Computed values

Zr3W2 (I4/mmm) | DFT (PBEsol) (remark: without LO-TO splitting) | highest Γ-point phonon frequency 211 1/cm